First-principles data

compound; space group; case; theory; remark; result
Cl4Cs2I2Ir; I4/mmm, tetragonal; -; DFT-PBEsol; doubtful; volume 31.2 Å³ per atom
magnesium cadmium telluride (Mg2Cd3Te5); R3m, rhombohedral; (11-20) face, 9.2 Å film; DFT-PBEsol; -; electron affinity 3.73 eV
FeRh4AuGa2; P4/mmm; -; hybrid DFT (HSE06); doubtful: it relaxed to a cell whose proportions differ from the given one's by over 8%; "density of states within about 0.4 eV of the Fermi level 0.284 states/eV per atom; spin polarisation near the Fermi level -38.95 %; largest spin moment on one atom 3.690 μB"
Hf5In2; P-1; -; DFT-PBEsol; -; density of states within about 0.4 eV of the Fermi level 0.921 states/eV per atom
Ba-Sr-Cu compound BaSr2Cu; R-3m, rhombohedral; (11-20) face, 8.7 Å film; DFT-PBEsol; -; density of states within about 0.2 eV of the Fermi level 1.390 states/eV per atom
cesium hexabromouranate(IV); Fm-3m, cubic; (111) face, 6.4 Å film; HISS; doubtful; calculated band gap 4.46 eV
(100)-oriented sodium chromate surface; I-42m, tetragonal; 5.5 Å film; hybrid DFT (HSE06); -; surface energy 0.24 J/m²
W-Ir-Al compound WIr2Al; P4/mmm, tetragonal; (110) face, 8.0 Å film; HSE12s+SOC; -; calculated band gap 0.00 eV
Mn-Ag-Al compound MnAgAl2; P4/mmm, tetragonal; point defect Mn_Ag^{0}, 32-atom cell, from the pure elements; SevenNet-0 (machine-learned potential); -; formation energy 0.25 eV
Cd3Hg2Se4Te; P1, triclinic; point defect Cu_Hg (next to 2 Se and 2 Te), 1 in 6; DFT-PBEsol; doubtful; "net spin moment of the cell 0.214 μB; largest spin moment on one atom 0.041 μB"
Sc-Pd-Al compound Sc2Pd3Al; P-3m1, trigonal; (10-10) face, 3.9 Å film; hybrid DFT (HSE06); doubtful: it includes the strain energy of another functional's geometry; surface energy 1.50 J/m²
1T-niobium disulfide; -; point defect N_S, 1 in 18; sX-LDA; -; density of states within about 0.4 eV of the Fermi level 0.337 states/eV per atom